| crystal | space group | case | theory | remark | result |
|---|---|---|---|---|---|
| BaV2F12 | C2 | - | r2SCAN and r2SCAN+rVV10 | signs depend on the cell's orientation | electro-optic tensor element r22 -3.57 pm/V; electro-optic tensor element r12 2.05 pm/V; electro-optic tensor element r61 1.66 pm/V; electro-optic tensor element r52 0.91 pm/V; electro-optic tensor element r41 0.69 pm/V; electro-optic tensor element r63 0.26 pm/V |
| BaPdWO6 | P312 | calculated at 300 K | r²SCAN | - | lattice thermal conductivity along the a axis 4.4 W m-1 K-1; b-axis lattice thermal conductivity 4.4 W m-1 K-1; κ_lat (c axis) 2.6 W m-1 K-1 |
| YGa2BO6 | C2/c | conduction electrons | HSE06 + spin-orbit coupling | - | S (900 K, doping 1e+18 cm⁻³) -540 μV/K; S (900 K, doping 1e+19 cm⁻³) -343 μV/K; S (900 K, doping 1e+20 cm⁻³) -161 μV/K |
| SrPdAsO6 | P312 | - | r²SCAN | - | √⟨u²⟩ per Cartesian component for Sr at 298 K 0.090 angstrom; √⟨u²⟩ per Cartesian component for Pd at 298 K 0.066 angstrom; √⟨u²⟩ per Cartesian component for As at 298 K 0.071 angstrom; √⟨u²⟩ per Cartesian component for O at 298 K 0.089 angstrom |